DFT results

orthorhombic Mg₄NiBi [Immm] / r2SCAN / interband ε2 (3 eV): 16 / interband ε2 (5 eV): 3.5
tetragonal Sr₂IrN [I4̄2d] / r2SCAN+rVV10 / interband ε2 (3 eV): 4.3 / interband ε2 (5 eV): 3.6
hexagonal LaMgAl [P6̄2m] / r2SCAN / interband ε2 (3 eV): 8.6 / interband ε2 (5 eV): 6.2
Ca4CuIn12 [Im-3m] / r2SCAN / interband ε2 (0.5 eV): 103 / interband ε2 (0.75 eV): 70 / interband ε2 (1 eV): 76 / interband ε2 (1.25 eV): 54 / interband ε2 (1.5 eV): 32 / interband ε2 (2 eV): 17
orthorhombic Ca₂Zn₂Si₃ [Cmcm] / r2SCAN / interband ε2 (3 eV): 22 / interband ε2 (5 eV): 6.6
rhombohedral LaYPTe [R3m] / r2SCAN+rVV10 / interband ε2 (0.5 eV): 0.00 / interband ε2 (0.75 eV): 0.02 / interband ε2 (1 eV): 1.6 / interband ε2 (1.25 eV): 5.5 / interband ε2 (1.5 eV): 11 / interband ε2 (2 eV): 6.3
hexagonal Ba₄SrInAl₅ [P6̄m2] / r2SCAN / interband ε2 (3 eV): 14 / interband ε2 (5 eV): 4.1
TiTaMoRu [P4mm] / r2SCAN / interband ε2 (0.5 eV): 40 / interband ε2 (0.75 eV): 35 / interband ε2 (1 eV): 24 / interband ε2 (1.25 eV): 24 / interband ε2 (1.5 eV): 31 / interband ε2 (2 eV): 34
HfPd2Zn [I4/mmm] / r2SCAN / interband ε2 (0.5 eV): 41 / interband ε2 (0.75 eV): 34 / interband ε2 (1 eV): 29 / interband ε2 (1.25 eV): 29 / interband ε2 (1.5 eV): 26 / interband ε2 (2 eV): 22
TiTaCAs [P-6m2] / r2SCAN / interband ε2 (3 eV): 14 / interband ε2 (5 eV): 10
Sr2NiSi3 [Pmm2] / r2SCAN / interband ε2 (0.5 eV): 14 / interband ε2 (0.75 eV): 14 / interband ε2 (1 eV): 16 / interband ε2 (1.25 eV): 14 / interband ε2 (1.5 eV): 13 / interband ε2 (2 eV): 8.9
hexagonal TaRuGa [P6̄2m] / r2SCAN / interband ε2 (3 eV): 24 / interband ε2 (5 eV): 14
tetragonal Sc₃AuGa₂ [P4/mmm] / r2SCAN / interband ε2 (0.5 eV): 39 / interband ε2 (0.75 eV): 44 / interband ε2 (1 eV): 39 / interband ε2 (1.25 eV): 32 / interband ε2 (1.5 eV): 28 / interband ε2 (2 eV): 21
PtCu5Au2 [I4/mmm] / r2SCAN / interband ε2 (0.5 eV): 35 / interband ε2 (0.75 eV): 40 / interband ε2 (1 eV): 33 / interband ε2 (1.25 eV): 19 / interband ε2 (1.5 eV): 17 / interband ε2 (2 eV): 13
orthorhombic Ti₂Nb₃B₆ [Cmmm] / r2SCAN / interband ε2 (0.5 eV): 55 / interband ε2 (0.75 eV): 46 / interband ε2 (1 eV): 36 / interband ε2 (1.25 eV): 30 / interband ε2 (1.5 eV): 26 / interband ε2 (2 eV): 19
monoclinic Y₆Si₂AsS₃ [C2/m] / r2SCAN / interband ε2 (0.5 eV): 1.4 / interband ε2 (0.75 eV): 3.2 / interband ε2 (1 eV): 6.6 / interband ε2 (1.25 eV): 8.9 / interband ε2 (1.5 eV): 10 / interband ε2 (2 eV): 8.8